delafossite LaCuO2 (R-3m), +3% uniaxial strain along [11-20], other dimensions held by HSE06+BSE (remark: doubtful) => binding energy of the first direct exciton 0.711 eV, energy of the lowest optically active exciton 3.378 eV, refractive index n at 589 nm with electron-hole interaction 2.283
Au2N2C2SO (Pm), (001)-plane biaxial strain: +3% by HSE06+BSE => binding energy of the first direct exciton 1.287 eV